First-principles data

| Formula | Symmetry | System | Theory | Result |
|---|---|---|---|---|
| Al4Ni4Ru3FeMn4 | #215 | - | HSE | calculated E_gap 0.00 eV |
| Sr2TeSe2 | #139 | - | HSE06+BSE | Eb (lowest direct exciton) 0.332 eV |
| CuCd6 | #148 | - | SevenNet-l3i5 (machine-learned potential) | cell volume per atom 20.7 A^3/atom |
| PtFe7 | #65 | -1% biaxial strain parallel to (010) | PET-OMat-S (machine-learned potential) | cell volume per atom 12.2 A^3/atom |
| MnFe4 | C2/m | +3.6% biaxial strain in the (001) plane | MEAM (force field) | cell volume per atom 12.5 A^3/atom |
| Al3GaP4 | #38 | - | GFN1-xTB (tight binding) | cell volume per atom 21.7 A^3/atom |
| AgCo6Ni | #123 | - | optPBE-vdW | magnetic moment per atom 1.33 μB per atom |
| Ru3Mo3Nb2 | #65 | - | r²SCAN | cell volume per atom 15.5 A^3/atom |